Q: What does B3LYP-D4/C-PCM give for the third transition state for Si–O bond cleavage in Si(OSiH3)F2-OSiH3 (SiO2 cluster model) by HF in water (1 further explicit water, etchant at 1 mol/L, associative path; at this point: Si-O breaks)?
A: The Si-O distance (bond to the leaving group) is 2.237 Å and the magnitude of the imaginary frequency is 154 cm-1.

Q: What does B3LYP-D4/C-PCM give for the first intermediate in the aqueous cleavage of the Si-O bond of Si(CH2Cl)(OH)2-OSiH3 (a cluster model of a low-k film or a silane's monolayer) by HF (3 further explicit waters, etchant at 1 mol/L, associative path; at this point: adduct)?
A: The Si-O distance (bond to the leaving group) is 1.790 Å, the Si-F distance (new bond) is 1.756 Å and the angle between the new bond and the bond to the leaving group is 176 degrees.

Q: What does B3LYP-D4/C-PCM give for the first intermediate in the aqueous cleavage of the Si-O bond of Si(OH)3-OCH3 (a cluster model of deposited SiO2) by water (3 further explicit waters, in pure water, associative path; at this point: adduct)?
A: The Si-O distance (bond to the leaving group) is 1.701 Å.

Task: estimate the B3LYP-D4/C-PCM result for the second transition state in the aqueous cleavage of the Si-O bond of Si(OH)3-OSiH3 (a cluster model of SiO2) by water (2 further explicit waters, in pure water, associative path; at this point: Si-O breaks and 3 H transfers).
Answer: Si-O distance (bond to the leaving group) 1.810 Å and magnitude of the imaginary frequency 588 cm-1

Task: estimate the ωB97X-D3(BJ) result for the gas-phase reaction Si(CH3)2(N(CH3)2)2 + Si(OCH3)(OSiH3)3 → Si(CH3)2(N(CH3)2)(OSi(OSiH3)3) + N(CH3)3 (second reactant: a molecular model of a methoxy group; surface modeled: silica).
Answer: Si-O distance (new bond in the first product) 1.66 Å, Si-O Mayer bond order (new bond in the first product) 1.07, Hirshfeld charge on the Si at the reaction site in the first product 0.47 e, C-N distance (new bond in the second product) 1.45 Å, C-N Mayer bond order (new bond in the second product) 1.01 and Hirshfeld charge on the C at the reaction site in the second product -0.07 e

Q: What does B3LYP-D4/C-PCM give for the second intermediate in the aqueous cleavage of the Si-O bond of SiH-O at a corner of the cage Si4O6, whose other corners bear H (a cluster model of hydrogen silsesquioxane) by OH⁻ (3 further explicit waters, etchant at 1 mol/L, associative path; at this point: adduct)?
A: The Si-O distance (bond to the leaving group) is 1.885 Å.

Q: What does ωB97X-D3(BJ) give for gaseous Si(OMe)⁻ (triplet, anion of: methoxosilicon)?
A: The Si-O distance is 1.738 Å.

Task: estimate the B3LYP-D4/C-PCM result for the second transition state in the aqueous cleavage of the Si-O bond of Si(OH)-O at a corner of the cube Si8O12, whose other corners bear H (a cluster model of SiO2) by HF (3 further explicit waters, etchant at 1 mol/L, associative path; at this point: Si-O breaks and H transfer).
Answer: Si-O distance (bond to the leaving group) 2.044 Å and magnitude of the imaginary frequency 646 cm-1

Q: What does B3LYP-D4/C-PCM give for the intermediate in the aqueous cleavage of the Si-O bond of Si(OSi(OH)3)2(OH)-OSi(OH)3 (a cluster model of SiO2) by HF2⁻ (3 further explicit waters, etchant at 1 mol/L, associative path; at this point: adduct)?
A: The Si-O distance (bond to the leaving group) is 1.680 Å, the Si-F distance (new bond) is 1.770 Å and the angle between the new bond and the bond to the leaving group is 88 degrees.

Task: estimate the B3LYP-D4/C-PCM result for the first transition state in the aqueous cleavage of the Si-O bond of Si(CH3)(OH)2-OSiH3 (a cluster model of a low-k organosilicate) by acid hydrolysis with H3O⁺ (3 further explicit waters, etchant at 1 mol/L, associative path; at this point: Si-O forms and 2 H transfers).
Answer: Si-O distance (bond to the leaving group) 1.820 Å, magnitude of the imaginary frequency 261 cm-1, Si-O distance (forming bond) 2.033 Å and angle between the forming bond and the bond to the leaving group 173 degrees

Task: estimate the B3LYP-D4/C-PCM result for the second transition state (TS2) on the pathway in which OH⁻ attacks Si(OH)2F-OSi(OH)3 (a cluster representing SiO2) in water and breaks its Si–O bond (no further explicit waters, etchant at 1 mol/L, associative path; at this point: Si-O breaks).
Answer: Si-O distance (bond to the leaving group) 2.430 Å and magnitude of the imaginary frequency 115 cm-1

Task: estimate the B3LYP-D4/C-PCM result for the second transition state in the aqueous cleavage of the Si-O bond of Si(OH)2-O in the ring Si(OH)2O(Si(OH)2O)3 (a cluster model of SiO2) by HF with H3O⁺ (3 further explicit waters, etchant at 1 mol/L, its parts already together, associative path; at this point: H transfer).
Answer: Si-O distance (bond to the leaving group) 1.694 Å and magnitude of the imaginary frequency 425 cm-1

Q: What does B3LYP-D4/C-PCM give for the second transition state (TS2) on the pathway in which OH⁻ attacks Si(OSiH3)2(OH)-OSiH3 (a cluster representing SiO2) in water and breaks its Si–O bond (3 further explicit waters, etchant at 1 mol/L, associative path; at this point: Si-O breaks)?
A: The Si-O distance (bond to the leaving group) is 2.322 Å and the magnitude of the imaginary frequency is 164 cm-1.

Q: What does B3LYP-D4/C-PCM give for the first TS of the aqueous Si(OSiH3)F2-OSiH3 + HF reaction (Si-O bond breaking, cluster model of SiO2) (3 further explicit waters, etchant at 1 mol/L, associative path; at this point: Si-F forms and 2 H transfers)?
A: The Si-O distance (bond to the leaving group) is 1.622 Å, the magnitude of the imaginary frequency is 223 cm-1, the Si-F distance (forming bond) is 2.281 Å and the angle between the forming bond and the bond to the leaving group is 81 degrees.

Q: What does B3LYP-D4/C-PCM give for the second transition state in the aqueous cleavage of the Si-O bond of Si(OH)3-OSi(OH)3 (a cluster model of SiO2) by HF2⁻ (6 further explicit waters, etchant at 1 mol/L, associative path; at this point: Si-O breaks and H transfer)?
A: The Si-O distance (bond to the leaving group) is 1.940 Å and the magnitude of the imaginary frequency is 489 cm-1.

Task: estimate the ωB97X-D3(BJ) result for the transition state of the gas-phase ligand exchange Ir(acac)(cod) + Si2H6 → IrH(cod) + CH3C(O)CHC(CH3)OSiH2SiH3 (singlet path, step 2 of 2; acac: acetylacetonate, cod: 1,5-cyclooctadiene).
Answer: Si-O distance (bond that the reaction forms) 1.84 Å and Si-O Mayer bond order (bond that the reaction forms) 0.65

Q: What does B3LYP-D4/C-PCM give for the second transition state in the aqueous cleavage of the Si-O bond of Si(OSiH3)2(CH3)-OSiH3 (a cluster model of a low-k organosilicate) by H2F3⁻ (3 further explicit waters, etchant at 1 mol/L, associative path; at this point: Si-O breaks and 2 H transfers)?
A: The Si-O distance (bond to the leaving group) is 1.907 Å and the magnitude of the imaginary frequency is 543 cm-1.

Task: estimate the B3LYP-D4/C-PCM result for the third transition state in the aqueous cleavage of the Si-O bond of Si(OH)2-O in the ring Si(OH)2O(SiH2O)4 (a cluster model of SiO2) by HF with H3O⁺ (3 further explicit waters, etchant at 1 mol/L, its parts already together, associative path; at this point: 2 H transfers).
Answer: Si-O distance (bond to the leaving group) 1.826 Å and magnitude of the imaginary frequency 464 cm-1

Q: What does B3LYP-D4/C-PCM give for the second transition state in the aqueous cleavage of the Si-O bond of Si(OH)3-OGe(OH)3 (a cluster model of SiGe's oxide) by H3PO4 (3 further explicit waters, etchant at 1 mol/L, associative path; at this point: Si-O breaks and H transfer)?
A: The Si-O distance (bond to the leaving group) is 1.920 Å and the magnitude of the imaginary frequency is 629 cm-1.

Task: estimate the B3LYP-D4/C-PCM result for the second transition state in the aqueous cleavage of the Si-O bond of Si(OSi(OH)3)F2-OSi(OH)3 (a cluster model of SiO2) by HF with H3O⁺ (3 further explicit waters, etchant at 1 mol/L, its parts already together, associative path; at this point: H transfer).
Answer: Si-O distance (bond to the leaving group) 1.857 Å and magnitude of the imaginary frequency 332 cm-1

Q: What does ωB97X-D3(BJ) give for the gas-phase reaction Si(CH3)3(OCH3) + cyclo[NHSiH2NHSiH2] → Si(CH3)3(NHSiH2NHSiH2OCH3) (second reactant: a molecular model of a silazane ring of two Si; surface modeled: silicon nitride)?
A: The Si-O distance (broken bond, in the product) is 3.87 Å, the Si-O Mayer bond order (broken bond, in the product) is 0.00, the Si-N distance (new bond in the product) is 1.74 Å, the Si-N Mayer bond order (new bond in the product) is 1.02, the Si-O distance (new bond in the product) is 1.65 Å and the Si-O Mayer bond order (new bond in the product) is 1.11.

Q: What does B3LYP-D4/C-PCM give for the second transition state in the aqueous cleavage of the Si-O bond of Si(OH)2-O in the ring Si(OH)2O(SiH2O)2 (a cluster model of strained SiO2) by HF2⁻ (3 further explicit waters, etchant at 1 mol/L, associative path; at this point: Si-O breaks and H transfer)?
A: The Si-O distance (bond to the leaving group) is 1.920 Å and the magnitude of the imaginary frequency is 139 cm-1.

Task: estimate the B3LYP-D4/C-PCM result for the fourth transition state in the aqueous cleavage of the Si-O bond of Si(OH)2(O⁻)-OSiH3 (a cluster model of SiO2 in an alkali) by water (helped by H3PO4) (3 further explicit waters, etchant at 1 mol/L, associative path; at this point: Si-O breaks).
Answer: Si-O distance (bond to the leaving group) 2.254 Å and magnitude of the imaginary frequency 152 cm-1

Q: What does ωB97X-D3(BJ) give for an intermediate of the gas-phase reaction Hf(CH3O)3Cp + cyclo[OSiH2OSiH2] → Hf(OSiH2OSiH2OCH3)(CH3O)2Cp (singlet, with both the old and the new bonds; second reactant: a molecular model of a siloxane ring of two Si; surface modeled: silica)?
A: The Si-O distance (bond that the reaction forms) is 1.84 Å and the Si-O Mayer bond order (bond that the reaction forms) is 0.63.

Task: estimate the B3LYP-D4/C-PCM result for the first transition state in the aqueous cleavage of the Si-O bond of Si(OH)2-O in the ring Si(OH)2O(Si(OH)2O)2 (a cluster model of strained SiO2) by HF with H3O⁺ (3 further explicit waters, etchant at 1 mol/L, its parts already together, associative path; at this point: Si-F forms and H transfer).
Answer: Si-O distance (bond to the leaving group) 1.680 Å, magnitude of the imaginary frequency 190 cm-1, Si-F distance (forming bond) 2.168 Å and angle between the forming bond and the bond to the leaving group 177 degrees

Task: estimate the B3LYP-D4/C-PCM result for the second intermediate in the aqueous cleavage of the Si-O bond of Si(OSi(OH)3)2(OH)-OSi(OH)3 (a cluster model of SiO2) by OH⁻ (3 further explicit waters, etchant at 1 mol/L, associative path; at this point: adduct).
Answer: Si-O distance (bond to the leaving group) 1.690 Å

Q: What does B3LYP-D4/C-PCM give for the intermediate in the aqueous cleavage of the Si-O bond of SiF2-O in the ring SiF2O(SiH2O) (a cluster model of strained SiO2) by acid hydrolysis with H3O⁺ (3 further explicit waters, etchant at 1 mol/L, associative path; at this point: adduct)?
A: The Si-O distance (bond to the leaving group) is 1.841 Å.

Q: What does B3LYP-D4/C-PCM give for the fourth transition state in the aqueous cleavage of the Si-O bond of Si(OSi(OH)3)2F-OSi(OH)3 (a cluster model of SiO2) by water (3 further explicit waters, in pure water, associative path; at this point: Si-O breaks)?
A: The Si-O distance (bond to the leaving group) is 2.203 Å and the magnitude of the imaginary frequency is 84 cm-1.

Task: estimate the B3LYP-D4/C-PCM result for the third transition state in the aqueous cleavage of the Si-O bond of SiF2-O in the ring SiF2O(SiH2O)3 (a cluster model of SiO2) by water (helped by H3PO4) (3 further explicit waters, etchant at 1 mol/L, associative path; at this point: Si-O breaks and 2 H transfers).
Answer: Si-O distance (bond to the leaving group) 1.873 Å and magnitude of the imaginary frequency 591 cm-1

Q: What does B3LYP-D4/C-PCM give for the first transition state in the aqueous cleavage of the Si-O bond of Si(OH)3-OSn(OH)3 (a cluster model of a silicate of Sn) by acid hydrolysis with H3O⁺ (3 further explicit waters, etchant at 1 mol/L, associative path; at this point: Si-O forms)?
A: The Si-O distance (bond to the leaving group) is 1.736 Å, the magnitude of the imaginary frequency is 119 cm-1, the Si-O distance (forming bond) is 2.260 Å and the angle between the forming bond and the bond to the leaving group is 177 degrees.

Task: estimate the B3LYP-D4/C-PCM result for the second transition state in the aqueous cleavage of the Si-O bond of Si(OCH3)2(CH2OC(O)(CH2CH2CH3))-OCH3 by OH⁻ (3 further explicit waters, etchant at 1 mol/L, associative path; at this point: Si-O breaks and H transfer).
Answer: Si-O distance (bond to the leaving group) 2.496 Å and magnitude of the imaginary frequency 110 cm-1

Q: What does B3LYP-D4/C-PCM give for the first TS of the aqueous Si(OSiH3)(OH)2-OSiH3 + HF reaction (Si-O bond breaking, cluster model of SiO2) (4 further explicit waters, etchant at 1 mol/L, associative path; at this point: Si-F forms)?
A: The Si-O distance (bond to the leaving group) is 1.633 Å, the magnitude of the imaginary frequency is 148 cm-1, the Si-F distance (forming bond) is 2.263 Å and the angle between the forming bond and the bond to the leaving group is 83 degrees.